* AlNbO4 (space group P2/c): B3PW91 (remark: doubtful: it includes the strain energy of another functional's geometry) energy relative to the C2/m phase 41.79 meV per atom